Calculated properties

When the (110) surface plane of W3Mo4 (C2/m) (film 8.6 angstroms in thickness) is calculated with PBEsol, the specific surface energy is 3.47 J m⁻². We ran PET-OMAD-S (machine-learned potential) on the (110) surface plane of NbPd3Zn2 (P4/mmm) (film 4.0 angstroms in thickness) and found that its specific surface energy is 1.79 J m⁻². When the (10-10) surface plane of MnNi5 (P-62m) (film 14.8 angstroms in thickness) is calculated with optB88-vdW (remark: doubtful: it includes the strain energy of another functional's geometry), the specific surface energy is 2.92 J m⁻². When the (001) surface plane of LaPb (I41/amd) (film 11.0 angstroms in thickness) is calculated with PBEsol, the specific surface energy is 0.61 J m⁻². When the (010) surface plane of CaAg2GeF8 (Cmmm) (film 3.8 angstroms in thickness) is calculated with LDA (remark: doubtful: it includes the strain energy of another functional's geometry), the specific surface energy is 0.22 J m⁻². We ran LDA on the (010) surface plane of LaYNiCu (Amm2) (film 7.5 angstroms in thickness) (remark: doubtful: it includes the strain energy of another functional's geometry) and found that its specific surface energy is 1.26 J m⁻². When the (110) surface plane of Hf2MoPtSi2 (Pmc21) (film 10.1 angstroms in thickness) is calculated with r2SCAN+SOC, the specific surface energy is 2.51 J m⁻². We ran PBEsol on the (110) surface of Ti4RhAg (P4/mmm) (6.4 Å film) and found that its specific surface energy is 2.20 J m⁻². When the (100) surface plane of CoNiSi4 (Pmmn) (film 7.5 angstroms in thickness) is calculated with SevenNet-l3i5 (machine-learned potential), the specific surface energy is 1.38 J m⁻². When the (11-20) surface plane of PtCuAl3 (P3m1) (film 8.4 angstroms in thickness) is calculated with PBEsol, the specific surface energy is 1.37 J m⁻². We ran PBEsol on the (110) surface plane of FePt5Zn4 (P4/mmm) (film 7.9 angstroms in thickness) and found that its specific surface energy is 2.01 J m⁻². When the (001) surface of TaNb2 (I4/mmm) (9.8 Å film) is calculated with HSE06 (remark: doubtful: it includes the strain energy of another functional's geometry), the specific surface energy is 2.41 J m⁻².